{"formula": "Mo3WS6Se2", "sg": "Pm", "case": "+1% uniaxial strain along [010]", "xc": "GLLB-SC", "remark": "doubtful", "electron band mass [m₀]": 0.67}
{"formula": "ZrSiC2", "sg": "R3m", "case": "on the lattice of TiSiC2", "xc": "GGA-PBEsol", "electron band mass [m₀]": 0.43}
{"formula": "zinc sulfide", "sg": "P6_3mc", "expt.": "ZnS (phase not stated): electron mass = 0.27 m_e", "xc": "GGA-PBEsol", "electron band mass [m₀]": 0.17}
{"formula": "PbBeF4", "sg": "Pnma", "case": "at 0.5 GPa", "xc": "LDA", "electron band mass [m₀]": 0.78}
{"formula": "GaIn3P4", "sg": "P-43m", "xc": "GGA-PBE", "electron band mass [m₀]": 0.05}
{"formula": "Al2GaInN4", "sg": "Cm", "xc": "GGA-PBEsol", "electron band mass [m₀]": 0.19}
{"formula": "elpasolite cesium sodium yttrium fluoride", "xc": "WC", "electron band mass [m₀]": 0.46}
{"formula": "LaOH", "sg": "Fddd", "case": "at 9 GPa", "xc": "optB88-vdW", "electron band mass [m₀]": 0.52}
{"formula": "cesium silver indium chloride double perovskite", "sg": "Fm-3m", "case": "+4.5% biaxial strain in the (001) plane", "xc": "GGA-PBE", "electron band mass [m₀]": 0.39}
{"formula": "SnTi2PbO6", "sg": "P4mm", "xc": "GGA-PBEsol", "remark": "doubtful", "electron band mass [m₀]": 0.91}
{"formula": "ZnCdSSe", "sg": "P3m1", "case": "+3% biaxial strain in the (11-20) plane", "xc": "r²SCAN", "electron band mass [m₀]": 0.13}
{"formula": "PbHfSr2O6", "sg": "Fm-3m", "xc": "r²SCAN", "electron band mass [m₀]": 0.34}